DFT results

cubic Fe4P (No. 215) by PET-OMat-S (machine-learned potential) -> heat of formation 0.5 eV/atom
trigonal ordered GaAs0.5Sb0.5 (No. 156) by revPBE -> heat of formation -0.2 eV/atom
α-quartz-type BAsO4 by SevenNet-0 (machine-learned potential) -> heat of formation -1.7 eV/atom
tetragonal ordered Zr0.5Hf0.5O2 (No. 115) by MACE-MPA-0+D3(BJ) (machine-learned potential) -> heat of formation -3.7 eV/atom
ScSbSeTe2 (R3m) by PBE+D3(BJ) -> heat of formation -0.8 eV/atom
Cu2MnPbS4 (I-42m) by DFT-PBE (remark: doubtful: it includes the strain energy of another functional's geometry) -> heat of formation -0.4 eV/atom
orthorhombic Ru3Co (No. 71) by PET-OMat-S (machine-learned potential) -> heat of formation 0.4 eV/atom
orthorhombic Cu3BiP2Cl2 (No. 42) by PET-OMAD-S (machine-learned potential) -> heat of formation -0.1 eV/atom